Computed values

[rev-vdW-DF2] pristine m-ZrO2(001), ordered monolayer of C6H6O (R-OH → RO* + H*, R = phenyl, H* on a surface anion), Γ = 2.48 molecules nm⁻², 2/cell (remark: this kind of calculation missed its lab check): monolayer thickness (from the uncoated surface's top atom to the molecules', not counting H) = 4.5 Å
[rev-vdW-DF2] bare tetragonal SrTiO3(001), TiO2-ended, ordered monolayer of the phosphonic acid C6H7O3P (R-PO(OH)2 → RPO3H* + H*, R = phenyl, H* on a surface anion), Γ = 2.2 molecules nm⁻², 2/cell (remark: this kind of calculation missed its lab check): monolayer thickness (from the uncoated surface's top atom to the molecules', not counting H) = 6.9 Å
[rev-vdW-DF2] unmodified nickel (111), ordered monolayer of the phosphonic acid C11H26NO3P (R-PO(OH)2 → RPO3H* + ½ H2, R = 11-aminoundecyl), Γ = 3.21 molecules nm⁻², 1/cell (remark: this kind of calculation missed its lab check): monolayer thickness (from the uncoated surface's top atom to the molecules', not counting H) = 11.3 Å
[rev-vdW-DF2] unmodified ruthenium (10-10), ordered monolayer of the amine C6H7N (R-NH2 → RNH2*, R = phenyl), Γ = 3.49 molecules nm⁻², 2/cell (remark: this kind of calculation missed its lab check; a ring has leant over, and binds through its carbons): monolayer thickness (from the uncoated surface's top atom to the molecules', not counting H) = 4.1 Å
[rev-vdW-DF2] unpassivated (10-10) face of wurtzite ZnO, ordered monolayer of the phosphonic acid C12H11O3P (R-PO(OH)2 → RPO3H* + H*, R = biphenyl-4-yl, H* on a surface anion), Γ = 2.39 molecules nm⁻², 2/cell (remark: this kind of calculation missed its lab check; protons moved, so the layer isn't quite the equation's product): monolayer thickness (from the uncoated surface's top atom to the molecules', not counting H) = 8.4 Å
[rev-vdW-DF2] unmodified rhodium (111), ordered monolayer of the amine C10H6F17N (R-NH2 → RNH2*, R = 1H,1H,2H,2H-perfluorodecyl), Γ = 2.68 molecules nm⁻², 1/cell (remark: this kind of calculation missed its lab check): monolayer thickness (from the uncoated surface's top atom to the molecules', not counting H) = 11.5 Å
[rev-vdW-DF2] unfunctionalized NiAl(110), ordered monolayer of the sulfonic acid C8H18O3S (R-SO3H → RSO3* + ½ H2, R = octyl), Γ = 3.46 molecules nm⁻², 2/cell (remark: this kind of calculation missed its lab check): monolayer thickness (from the uncoated surface's top atom to the molecules', not counting H) = 9.8 Å
[rev-vdW-DF2] unfunctionalized AlN(10-10), ordered monolayer of the phosphonic acid C6H7O3P (R-PO(OH)2 → RPO3H* + H*, R = phenyl, H* on a surface anion), Γ = 3.24 molecules nm⁻², 1/cell (remark: this kind of calculation missed its lab check; protons moved, so the layer isn't quite the equation's product): monolayer thickness (from the uncoated surface's top atom to the molecules', not counting H) = 6.5 Å
[rev-vdW-DF2] 4H-SiC(0001), with one OH on each top Si atom, ordered monolayer of the aminosilane C10H17NSi (O-H* + R-SiMe2(NMe2) → O-SiMe2R* + HNMe2, R = phenyl), Γ = 3.05 molecules nm⁻², 2/cell (remark: this kind of calculation missed its lab check; on the hexagonally stacked one of this polytype's two terraces): monolayer thickness (from the uncoated surface's top atom to the molecules', not counting H) = 5.4 Å
[rev-vdW-DF2] unmodified titanium (0001), ordered monolayer of the thiol C18H38S (R-SH → RS* + ½ H2, R = octadecyl), Γ = 4.49 molecules nm⁻², 1/cell (remark: this kind of calculation missed its lab check; r2SCAN+rVV10's magnetism here may be an artefact; without spin, though the layer may be magnetic): monolayer thickness (from the uncoated surface's top atom to the molecules', not counting H) = 19.8 Å
[rev-vdW-DF2] unmodified copper (110), ordered monolayer of the amine C6H7N (R-NH2 → RNH2*, R = phenyl), Γ = 3.19 molecules nm⁻², 2/cell (remark: this kind of calculation missed its lab check): monolayer thickness (from the uncoated surface's top atom to the molecules', not counting H) = 4.6 Å
[rev-vdW-DF2] unfunctionalized RuO2(110), ordered monolayer of the carboxylic acid C13H26O2 (R-COOH → RCOO* + H*, R = dodecyl, H* on a surface anion), Γ = 3.4 molecules nm⁻², 2/cell (remark: this kind of calculation missed its lab check; r2SCAN+rVV10's magnetism here may be an artefact; without spin, though the layer may be magnetic): monolayer thickness (from the uncoated surface's top atom to the molecules', not counting H) = 10.9 Å